MoSe2, nanosheet; PBE0@PBE; CBM depth below vacuum 3.05 eV
GaSe, nanosheet; PBE+D3; CBM depth below vacuum 3.95 eV
HfS2, nanosheet, keeping the TaS2 lattice; DFT-PBE; CBM depth below vacuum 5.47 eV
BiSbTe3, sheet; AM05; CBM depth below vacuum 4.19 eV
ScSnSbSe4, sheet; hybrid DFT (HSE06) (remark: doubtful); CBM depth below vacuum 3.90 eV
CdCl2, nanosheet; DFT-PBEsol; CBM depth below vacuum 3.95 eV
ordered Sb2S1.5Se0.5Te, nanosheet, -1.2% in-plane uniaxial strain perpendicular to the shortest lattice vector; DFT (LDA) (remark: doubtful); CBM depth below vacuum 4.75 eV
WSe2, sheet, -1% biaxial strain in its plane; DFT (r2SCAN); CBM depth below vacuum 3.50 eV
BiSb3S6, nanosheet, +0.5% in-plane uniaxial strain perpendicular to the shortest lattice vector; DFT-PBE (remark: doubtful); CBM depth below vacuum 3.85 eV
ordered InSe0.5S0.5, nanosheet; PBE0@PBE (remark: doubtful); CBM depth below vacuum 4.20 eV
ordered GeSe0.5Te0.5, nanosheet; rev-vdW-DF2; CBM depth below vacuum 3.84 eV
WSeTe, nanosheet, in-plane ε_xx = ε_yy = +1%; DFT-PBEsol (remark: doubtful); CBM depth below vacuum 3.99 eV
Sn3PbS2Se2, nanosheet; DFT (r2SCAN) (remark: doubtful); CBM depth below vacuum 2.82 eV
SrGeO2, nanosheet; DFT-PBE; CBM depth below vacuum 1.01 eV
ZrTiSnSe6, sheet, -1.2% biaxial strain in its plane; DFT (r2SCAN); CBM depth below vacuum 5.45 eV
BiAsSe2Te, sheet, -1% biaxial strain in its plane; HSE03 (remark: doubtful); CBM depth below vacuum 4.74 eV
GeSSe, nanosheet; DFT (LDA) (remark: doubtful); CBM depth below vacuum 5.95 eV
ordered GaTe0.25Se0.25S0.5, nanosheet, in-plane ε_xx = ε_yy = +1%; PBEsol+D3(BJ) (remark: doubtful); CBM depth below vacuum 4.12 eV
Tl3Ga3Se4Te2, sheet; DFT (LDA) (remark: doubtful); CBM depth below vacuum 4.89 eV
Sn3Se4S2, sheet, -1% uniaxial strain in its plane, at right angles to a shortest lattice vector; DFT (r2SCAN); CBM depth below vacuum 5.21 eV
Zr2SnPtSe8, sheet, +0.8% uniaxial strain along a shortest lattice vector; DFT (LDA); CBM depth below vacuum 5.37 eV
CuCl, sheet; DFT (LDA); CBM depth below vacuum 4.17 eV
BiTeI, nanosheet; PBEsol+D3 (remark: doubtful); CBM depth below vacuum 4.01 eV
AgBiCl4, nanosheet, uniaxial Δa/a_0 = +4%, with a the shortest lattice vector; PBE+D3; CBM depth below vacuum 4.80 eV